First-principles data

Crystal & Symmetry & System & Method & Lowest optical phonon at the zone centre (negative if imaginary) [cm⁻¹] \\
\hline
Cu₃Rh₂IrMg₆ & C2/m, No. 12 & at 3 GPa & PBEsol & 53.67 \\